Calculated properties

With r2SCAN, we obtain for a neutral Nb vacancy defect in Sn2Ni2NbY (R3m) (supercell size: 24 atoms) a mean outward shift of the defect site's first shell of neighbours of -0.382 Å and a largest shift of a host atom of 1.657 Å.